Simulation summary

Task: estimate the AM05 result for tetragonal ordered Mn3In0.5Ga0.5C (P4/mmm, no. 123).
Answer: mean density of states in a window of roughly ±0.2 eV centred on EF 0.857 states/eV per atom, spin polarisation in the vicinity of the Fermi level -35.83 % and maximum local spin moment 2.519 μ_B

Task: estimate the LDA result for Ga3PNSb (Imm2).
Answer: mean density of states in a window of roughly ±0.2 eV centred on EF 0.218 states/eV per atom

Task: estimate the revPBE result for NbWSi2 (Pmmm) (at 3 GPa).
Answer: mean density of states in a window of roughly ±0.2 eV centred on EF 0.572 states/eV per atom and average Fermi velocity 6.352 10⁵ m/s

Task: estimate the MS2 result for cubic LiAg2Bi (Fm-3m, no. 225) (remark: doubtful).
Answer: mean density of states in a window of roughly ±0.2 eV centred on EF 0.156 states/eV per atom